| formula | symmetry | case | functional | result | measured |
|---|---|---|---|---|---|
| Hf2Sn | Cmmm | biaxially strained by +2% in the (100) plane | r2SCAN+rVV10 | computed bandgap 0.00 eV | - |
| AgGaTe2 (silver gallium telluride) | I-42d | - | hybrid DFT (HSE06) | computed minimum vertical band gap 1.188 eV | band gap 1.32 eV (chalcopyrite, direct) |